With HSE06 with independent particles, at long wavelengths, we obtain for Zn2WO4 [Imm2] (wavelength: 248) a zero-frequency refractive index n(0) from HSE06 bands in the IPA of 2.29 and a long-wavelength birefringence in the independent-particle approximation with HSE06 bands of 0.567. With HSE06 with independent particles, at long wavelengths, we obtain for Y2O2Te (yttrium oxytelluride) [I4/mmm] (wavelength: 589) a zero-frequency refractive index n(0) from HSE06 bands in the IPA of 2.45 and a long-wavelength birefringence in the independent-particle approximation with HSE06 bands of 0.254. Calculations on MgZrO3 [R-3] (wavelength: 193) with HSE06 with independent particles, at long wavelengths yield a zero-frequency refractive index n(0) from HSE06 bands in the IPA of 1.90 and a long-wavelength birefringence in the independent-particle approximation with HSE06 bands of 0.091. With HSE06 with independent particles, at long wavelengths, we obtain for Mg2CdWO6 [R3] (wavelength: 589) a zero-frequency refractive index n(0) from HSE06 bands in the IPA of 2.01 and a long-wavelength birefringence in the independent-particle approximation with HSE06 bands of 0.046. Calculations on Ca(N3)2 [Fddd] (wavelength: 589) with HSE06 with independent particles, at long wavelengths yield a zero-frequency refractive index n(0) from HSE06 bands in the IPA of 1.87 and a long-wavelength birefringence in the independent-particle approximation with HSE06 bands of 0.628. With HSE06 with independent particles, at long wavelengths, we obtain for Sr3GeO [Pnma] (wavelength: 589) a zero-frequency refractive index n(0) from HSE06 bands in the IPA of 3.26 and a long-wavelength birefringence in the independent-particle approximation with HSE06 bands of 0.015. Calculations on Mg2Ge3O8 [C2/m] (wavelength: 589) with HSE06 with independent particles, at long wavelengths yield a zero-frequency refractive index n(0) from HSE06 bands in the IPA of 1.77 and a long-wavelength birefringence in the independent-particle approximation with HSE06 bands of 0.050. In experiments on Sc2O3 (Ia-3), the refractive index is 1.88 (at 550 nm). Calculations on Sc2O3 (scandium oxide) [R-3c] (wavelength: 589) with HSE06 with independent particles, at long wavelengths yield a zero-frequency refractive index n(0) from HSE06 bands in the IPA of 1.95 and a long-wavelength birefringence in the independent-particle approximation with HSE06 bands of 0.051. Calculations on CrVO4-type titanium(III) phosphate (wavelength: 193) with HSE06 with independent particles, at long wavelengths yield a zero-frequency refractive index n(0) from HSE06 bands in the IPA of 1.79 and a long-wavelength birefringence in the independent-particle approximation with HSE06 bands of 0.104. With HSE06 with independent particles, at long wavelengths, we obtain for CsTaSBr4 [C2] (wavelength: 589) a zero-frequency refractive index n(0) from HSE06 bands in the IPA of 1.97 and a long-wavelength birefringence in the independent-particle approximation with HSE06 bands of 0.072.